Ga4RhIr2 (I4/mmm, no. 139), Ru incorporated on the Rh sublattice (RuRh), 1 in every 4 substituted | DFT-r2SCAN | substitution energy E_sub 0.47 eV